DFT results

| Crystal | Case | Method | Remark | Result |
|---|---|---|---|---|
| amorphous In-Ga-Zn oxide (In:Ga:Zn = 1:1:2) | In atom (bonded to 5 O; 3.01 Å from the defect) at an O vacancy holding one H (charge -1; as H on metal; the missing O was bonded to 1 Ga and 2 Zn; nearest metals Zn at 1.6 Å, Ga at 1.7 Å, Zn at 2.1 Å, Zn at 3.2 Å and Ga at 3.3 Å) | DFT (r2SCAN) | not checked against measurements; a learned potential made the glass; it may ionize in a larger cell; metals trap two of the electrons, and in HSE06 such forms are almost never as stable as charge +1; without the cell's charged background, about 0.2 eV higher per unit of positive charge; with the core hole its sign may differ | initial-state In 1s binding-energy shift (relative to its element's mean in the defect-free film) 0.03 eV; initial-state In 1s binding-energy shift (relative to the same atom without the defect) -0.07 eV |
| amorphous SiO2 between TiN(001) electrodes with 1.7 more O per nm² | Si atom (bonded to 3 O at 1.66 to 1.74 Å and 1 Ti at 2.78 Å; 1.2 Å from the defect's centre; 2.6 Å into the amorphous SiO2 from the electrode's outer plane) at an O vacancy (1.9 Å into the amorphous SiO2 from the electrode's outer plane) in a stack | PBEsol ΔSCF on r2SCAN geometries | atoms' shifts narrowly missed their lab check; one small model of the interface; the frozen core made Si's shifts 12% too large in test molecules | core-level Si 2p binding-energy shift (relative to the same atom without the defect) -1.29 eV; initial-state part of the Si 2p shift (relative to the same atom without the defect) -0.52 eV; final-state (screening) part of the Si 2p shift (relative to the same atom without the defect) -0.77 eV |